Simulation summary

1. GaAl₃Sc₂N₆ (space group Cm): PW91 (remark: doubtful: it includes the strain energy of another functional's geometry) mixing energy relative to Sc₅GaN₆ and Al₅GaN₆ in the C2/m structure 81.73 meV atom⁻¹